First-principles data

| Compound | Space group | Case | Theory | Result |
|---|---|---|---|---|
| Cd<sub>3</sub>Ag<sub>2</sub>Au<sub>4</sub> | C2/m | - | PET-OMAD-S (machine-learned potential) | bulk modulus 112 GPa |
| Zr6In2N | Fm-3m | (111) surface, 15.4 Å film | r2SCAN | density of states within about 0.2 eV of the Fermi level 1.200 states/eV per atom |